Computed values

* C5H5 adsorbate layer on the ruthenium (0001) surface, periodic surface cell of 1.59 square nanometres: optB88-vdW//rev-vdW-DF2 (remark: not checked against measurements) average formation energy per adsorbed species at 0.6 per square nanometre, relative to CH$_4$ and H$_2$ in the gas phase 3.67 eV, average formation energy per adsorbed species at 1.3 per square nanometre, relative to CH$_4$ and H$_2$ in the gas phase 3.70 eV, average formation energy per adsorbed species at 1.9 per square nanometre, relative to CH$_4$ and H$_2$ in the gas phase 3.77 eV, average formation energy per adsorbed species at 2.5 per square nanometre, relative to CH$_4$ and H$_2$ in the gas phase 3.85 eV, average formation energy per adsorbed species at 3.1 per square nanometre, relative to CH$_4$ and H$_2$ in the gas phase 4.15 eV, average formation energy per adsorbed species at 4.4 per square nanometre, relative to CH$_4$ and H$_2$ in the gas phase 4.79 eV